compound; symmetry; case; method; remark; result
the gas-phase dissociative electron attachment e⁻ + Ta(NtBu)(NEtMe)2 → Ta(NtBu)(NEtMe) + NEtMe⁻; -; -; PBE0-D3(BJ)//ωB97X-D3(BJ); not checked against measurements; thermodynamic energy threshold E_thr at 0 K 3.42 eV
h-BN-like GaN with 16.7% Sc substitution on the cation sublattice, layers constrained to be planar; -; relaxed lattice parameters and positions (zero stress), one Ga40Sc8N48 SQS, no configurational averaging; r²SCAN+rVV10; -; "lattice constant a 3.377 Å; cell parameter c 4.607 Å"
BN; F-43m; H on N's site, with the pure elements as reservoirs; rev-vdW-DF2 with HSE06 band edges; not checked against measurements; "ΔHf (EF = E_VBM + Eg/2) 7.38 eV; favored charge state for the Fermi level at the gap center 2 e"
surface reaction CH3N(C)CH2CH2N(CH)CH3_ads → CH3N(C)CH2CH2N(C)CH3_ads + H_ads on CoAl(110), Al/Co termination; -; -; rev-vdW-DF2; not checked against measurements; ΔrE for separately adsorbed species -0.89 eV
antipolar Pbca phase of ZrO2 with Y and Ta substituted on 3.12% and 3.12% of the cation sites, respectively; -; relaxed lattice parameters and positions (zero stress), one Zr30YTaO64 SQS, no configurational averaging; r²SCAN+rVV10; not checked against measurements; "smallest of the three pseudocubic lattice parameters 5.036 Å; bpc (apc ≤ bpc ≤ cpc) 5.087 Å; longest cell edge in the pseudocubic setting 5.261 Å"
Ru(0001)-p(2×2)-O (θ = 1/4, hcp sites); -; "surface Ru atom (bonded to 9 Ru, and to Cl of the adsorbate; 1.2 Å below the adsorbate-free surface's top heavy atom) beside intact adsorbed MoOCl4, adsorbed at an areal density of 0.99/nm²"; RPBE ΔSCF on r²SCAN+rVV10 geometries; "its lab check passed, but had no case like this; at best metastable, as a reacted form is lower"; "Ru 3d5/2 core-level binding energy (CLBE, Fermi-level reference, aligned to one measured peak) 279.68 eV; Ru 3d5/2 chemical shift referenced to the substrate's own Ru 3d5/2 line -0.32 eV"
indium gallium zinc oxide; R3m, #160; Bi(Ga) defect; r²SCAN; -; "shortest Bi–O bond length, q = +2 2.04 Å; off-center displacement of Bi (charge state +2) 0.03 Å; shortest Bi–O bond length, q = +1 2.12 Å; off-center displacement of Bi (charge state +1) 0.04 Å; shortest Bi–O bond length, q = 0 2.19 Å; off-center displacement of Bi (charge state 0) 0.06 Å"
m-Hf0.5Zr0.5O2 (010) slab in vacuum (P21/c, 6 cation layers); -; alternating Hf and Zr planes, 1 O replaced by NH per 27 Å² cell on each surface; r²SCAN+rVV10; not checked against measurements; "average M–NH bond length for surface NH coordinated to 2 cations 2.07 Å; mean QTAIM charge of surface NH with 2 nearest-neighbour cations -1.15 e; mean surface M–(μ_2-O) bond distance 1.98 Å; mean QTAIM charge of surface O with 2 nearest-neighbour cations -1.25 e; mean surface M–(μ_4-O) bond distance 2.22 Å; mean QTAIM charge of surface O with 4 nearest-neighbour cations -1.38 e"
vacancy-compensated N-doped ZrO2 (monoclinic, P21/c) with 3.12% N on anion sites and 1.56% vacancies on O sites; -; Zr32O61N2 cell at its equilibrium lattice parameters; HSE06; not checked against measurements; average ion-clamped dielectric constant ε∞ 4.59
NH3(ads) on a-SiO2, Si-CH3 site density 4.1 /nm²; -; intact molecule, surface coverage 0.69 nm^-2; r²SCAN+rVV10; one small patch, and a learned potential made the glass; "total Bader charge summed over the adsorbate atoms, net of nuclear charge 0.00 e; change in vacuum level on adsorption 0.20 eV"
Al in place of one Ni atom in the top plane of the ferromagnetic Ni(100) surface; -; -; rev-vdW-DF2; -; "z(Al) − z(top atoms of clean surface) 0.14 Å; deviation of the aluminum atom from the regular lattice position 0.14 Å; distance between Al and the closest Ni atom 2.48 Å; atoms-in-molecules (AIM) charge of aluminum 1.44 e; change in the slab's magnetic moment -2.1 μB; max. host atom displacement 0.01 Å"
hydroxylated (111) surface of bixbyite-type In2O3 with a bridging OH coverage of 3.4 nm⁻²; -; "surface In atom (bonded to 5 O; 1.5 Å below the adsorbate-free surface's top heavy atom) beside the adsorbed product of the step OH* + aniline → NHPh* + H2O, adsorbed at an areal density of 0.56/nm²"; PBEsol ΔSCF on r²SCAN+rVV10 geometries; "its calibration, in a metal, may not carry over; the product may have lower forms"; In 3d5/2 binding energy (referenced to the vacuum level of the adsorbate-free surface, calibrated to one measured line) 448.44 eV